First-principles data

Calculations on a (110)-oriented film of CoFe (about 12 Å thick, with Al for the outermost Fe) with PBEsol yield a vacuum work function of 4.70 eV.